Computed values

We ran DFT-HSE06 on V_O near the a-SiO2/a-InGaZnO4 interface, model 2 (1.8 Å into the amorphous SiO2 from interface 1, total charge 0, reaction: Si-Si + H2 → Si-H + H-Si) (remark: one path at one site in one model; may include a change elsewhere in the stack; not checked against measurements) and found that its forward barrier height is 1.62 eV, its energy of the transition state relative to the final state is 3.42 eV and its reaction energy, ΔE is -1.80 eV.

We ran r²SCAN+rVV10 on an O vacancy near the interface of HfO2/SiO2 on Si(001) (model 2) (0.8 Å into the amorphous SiO2 from interface 1, the upper (001) face of Si against SiO2, total charge 0, reaction: Si-Si + H2O → Si-OH + H-Si) (remark: one path at one site in one model; not checked against measurements) and found that its forward barrier height is 1.07 eV, its energy of the transition state relative to the final state is 2.77 eV and its reaction energy, ΔE is -1.70 eV.